According to MACE-MPA-0 (machine-learned potential), a neutral P vacancy in Al4PAs3 (space group Pm) (32-atom cell, from the pure elements) has a formation energy of 3.72 eV.
According to BEEF-vdW, a neutral Sb vacancy (site 7 of 8) in In2GaAlSb4 (space group Pm) (32-atom cell, from the pure elements) (remark: doubtful: it includes the strain energy of another functional's geometry) has a formation energy of 1.40 eV.
At the r2SCAN+D4 level, a neutral tellurium vacancy (VTe) (next to 1 Bi, 3 In and 2 Sb) in BiIn2SbTe4 (space group P2/m) (32-atom cell, μi = μi(pure element)) (remark: doubtful: it includes the strain energy of another functional's geometry) shows a formation energy of 0.91 eV.
According to HSE06 hybrid DFT, a neutral iridium vacancy (VIr) in InCu2IrSc4 (space group R-3m) (32-atom cell, μi = μi(pure element)) (remark: doubtful: it includes the strain energy of another functional's geometry) has a formation energy of 3.59 eV.